Computed values

r2SCAN run on missing O atom with N added, near the boundary of amorphous ZrO2 on amorphous Al2O3, depth in a-Al2O3 = 0.1 Å, relative to interface 1 (remark: one site in one model; the defect moves or rebonds away from this site; an unsure charge correction; its depth differs with its charge; the same calculation in HSE06 missed its lab check) finished: +5/+1 trap level above the valence band edge of amorphous ZrO2 = 0.90 eV